Crystal & Symmetry & Case & Theory & Remark & Result \\
\hline
alpha-quartz silica & P3$_2$21 & complex formed by Si-site Zr and a missing Si atom, net spin 0 μB at charge 0 and 1 μB at charge -1 & HISS & a lower electronic state was found; the carrier changes its orbital on the way; one vibration describes it poorly; such barriers missed their lab check, and real ones can be far lower & Marcus barrier for conduction-band electron capture by the 0 charge state 0.13 eV; hole capture barrier E$_b$ (classical, CCD, initial charge state q = -1) 0.00 eV; activation barrier for capture of a hole at charge -1, Marcus model 0.10 eV \\
beta-silicon nitride & - & complex formed by Si-site P and O in an interstitial position, net spin 0 μB at charge +1 and 1 μB at charge 0, in a metastable form at charge 0 & hybrid DFT (HSE06) & the pair isn't bound at some charges; the carrier changes its orbital on the way; such barriers missed their lab check, and real ones can be far lower & Marcus barrier for conduction-band electron capture by the +1 charge state 0.00 eV; hole capture barrier E$_b$ (classical, CCD, initial charge state q = 0) 0.88 eV; activation barrier for capture of a hole at charge 0, Marcus model 0.97 eV \\
HfZrO4 & Pc & vacancy of O next to a vacancy of O, on the O site with 2 Hf + 1 Zr neighbours at a mean 2.11 Å and the O site with 2 Hf + 2 Zr neighbours at a mean 2.19 Å, net spin 1 μB at charge +3 and 0 μB at charge +2, in a metastable form at charge +3 & DD-r²SCAN & one charge is never the lowest (negative U); the pair isn't bound at some charges; such barriers missed their lab check, and real ones can be far lower & Marcus barrier for conduction-band electron capture by the +3 charge state 0.45 eV \\
wurtzite zinc oxide & P6$_3$mc & complex formed by O-site N and a missing Zn atom, net spin 1 μB at charge 0 and 2 μB at charge -1, in a metastable form at charge 0 & DD-r²SCAN & one charge is never the lowest (negative U); may be a broken-symmetry spin state; the carrier changes its orbital on the way; such barriers missed their lab check, and real ones can be far lower & activation barrier for capture of a hole at charge -1, Marcus model 0.04 eV \\
diamond cubic Si & Fd-3m & C on Si's site next to Te on Si's site, net spin 1 μB at charge +1 and 0 μB at charge 0 & hybrid DFT (HSE06) & such barriers missed their lab check, and real ones can be far lower & Marcus barrier for conduction-band electron capture by the +1 charge state 0.52 eV; hole capture barrier E$_b$ (classical, CCD, initial charge state q = 0) 0.48 eV; activation barrier for capture of a hole at charge 0, Marcus model 0.33 eV \\
wurtzite aluminum nitride & - & complex formed by N-site C and a missing Al atom, net spin 1 μB at charge -1 and 0 μB at charge -2 & DFT (r2SCAN) & one charge is never the lowest (negative U); such barriers missed their lab check, and real ones can be far lower & activation barrier for capture of a hole at charge -2, Marcus model 0.98 eV \\
baddeleyite-type hafnium oxide & - & complex formed by O-site S and a missing O atom, on the O site with 3 Hf neighbours at a mean 2.08 Å and the O site with 3 Hf neighbours at a mean 2.08 Å, net spin 0 μB at charge +2 and 1 μB at charge +1, in a metastable form at charge +1 & DFT (r2SCAN) & it has rearranged away from the named sites; such barriers missed their lab check, and real ones can be far lower & Marcus barrier for conduction-band electron capture by the +2 charge state 0.00 eV \\
3C-gallium phosphide & - & Ga-site Pt, net spin 0 μB at charge -1 and 1 μB at charge -2 & DFT (r2SCAN) & the spin is unsure; a lower electronic state was found; other motions may carry the capture; the carrier changes its orbital on the way; such barriers missed their lab check, and real ones can be far lower & activation barrier for capture of a hole at charge -2, Marcus model 1.16 eV \\
4H-silicon carbide & - & complex formed by Si-site Ti and H in an interstitial position, on the quasi-cubic site of Si, net spin 0 μB at charge +1 and 1 μB at charge 0 & DD-r²SCAN & one charge is never the lowest (negative U); other motions may carry the capture; one vibration describes it poorly; such barriers missed their lab check, and real ones can be far lower & activation barrier for capture of a hole at charge 0, Marcus model 0.97 eV \\
carbon & Fd$\bar{3}$m & substitutional Cl, net spin 3 μB at charge 0 and 2 μB at charge -1 & DD-r²SCAN & the spin is unsure; such barriers missed their lab check, and real ones can be far lower & Marcus barrier for conduction-band electron capture by the 0 charge state 0.48 eV \\
cubic yttrium oxide & Ia$\bar{3}$ & Y-site Cu, on the Y site with 6 O neighbours at a mean 2.28 Å, net spin 1 μB at charge +1 and 2 μB at charge 0, in a metastable form at charge 0 & DD-r²SCAN & the host also self-traps holes; such barriers missed their lab check, and real ones can be far lower & activation barrier for capture of a hole at charge 0, Marcus model 0.01 eV \\
zinc-blende indium phosphide & F$\bar{4}$3m & In-site Re, net spin 2 μB at charge +2 and 1 μB at charge +1 & hybrid DFT (HSE06) & such barriers missed their lab check, and real ones can be far lower & Marcus barrier for conduction-band electron capture by the +2 charge state 2.40 eV; hole capture barrier E$_b$ (classical, CCD, initial charge state q = +1) 0.03 eV; activation barrier for capture of a hole at charge +1, Marcus model 0.02 eV \\
rutile titanium dioxide & P4$_2$/mnm & Ti-site Tc, net spin 1 μB at charge +2 and 2 μB at charge +1 & hybrid DFT (HSE06) & depends on the cell's size; such barriers missed their lab check, and real ones can be far lower & Marcus barrier for conduction-band electron capture by the +2 charge state 0.32 eV \\
InGaZnO4 & P2/m & Al on Zn's site next to a vacancy of In, with its cations ordered, on the In site with 6 O neighbours at a mean 2.19 Å, net spin 1 μB at charge +1 and 2 μB at charge 0, in a metastable form at charge +1 & hybrid DFT (HSE06) & the same atoms are lower as another defect; may be a broken-symmetry spin state; one charge is never the lowest (negative U); the spin is unsure; the carrier changes its orbital on the way; from an extrapolated curve; such barriers missed their lab check, and real ones can be far lower & activation barrier for capture of a hole at charge 0, Marcus model 0.09 eV \\
α-Al2O3 & R-3c & As on Al's site, net spin 0 μB at charge 0 and 1 μB at charge -1 & hybrid DFT (HSE06) & other motions may carry the capture; such barriers missed their lab check, and real ones can be far lower & activation barrier for capture of a hole at charge -1, Marcus model 1.54 eV \\
zinc-blende Si$_{0.5}$Ge$_{0.5}$ & - & complex formed by Si-site C and a missing Ge atom, an ordered alloy, net spin 0 μB at charge 0 and 1 μB at charge -1 & hybrid DFT (HSE06) & the same atoms are lower as another defect; the spin is unsure; may be a broken-symmetry spin state; such barriers missed their lab check, and real ones can be far lower & activation barrier for capture of a hole at charge -1, Marcus model 0.02 eV \\